First-principles data

We ran PET-MAD-S 1.6 (machine-learned potential) on Zn4Hg3Se3Te4 (R3m) and found that its atomic volume is 29 Å^3/atom.